Within r²SCAN+rVV10, K2OsO2F4 (space group I4/mmm) (remark: with a line 89% as strong at 539 cm⁻¹) is found to have a position of the strongest IR band of 888 cm-1.
Within r²SCAN+U, normal spinel dimagnesium titanate (remark: with a line 92% as strong at 650 cm⁻¹) is found to have a position of the strongest IR band of 388 cm-1.
ThV4O12 (space group Pbcn) was studied in r²SCAN, where its position of the strongest IR band equals 814 cm-1, its maximum IR mode intensity equals 7649 km/mol per formula unit, its total integrated infrared absorption intensity per unit volume equals 77.63 km/mol per Å³, its strongest IR peak intensity normalized to the sum of all IR intensities equals 33 % and its highest zone-centre vibrational wavenumber excluding the longitudinal-optical (LO) shift equals 1043 cm-1.
Mn2Ga3CrO8 (space group R-3m) was studied in r²SCAN+U (remark: with a line 97% as strong at 449 cm⁻¹), where its position of the strongest IR band equals 371 cm-1.